PBEsol run on Ba2CaNbO6 (C2/m) finished: cell volume per atom = 15.0 Å³/atom
PBEsol run on InB5PSb5 (P3m1) finished: cell volume per atom = 19.1 Å³/atom